DFT results

clean m-HfO<sub>2</sub>(-111), surface Hf atom (bonded to 6 O, and to C of the adsorbate; 0.9 Å below the adsorbate-free surface's top heavy atom) beside intact adsorbed AlMe2(OiPr), surface concentration Γ = 0.76 nm⁻²; PBEsol ΔSCF on r2SCAN+rVV10 geometries (remark: its lab check passed, but had no case like this; its calibration, in a metal, may not carry over; less sure for a transition metal in a compound); Hf 4f7/2 BE (vs. E<sub>vac</sub> of the adsorbate-free surface, one-point calibration to experiment) 21.40 eV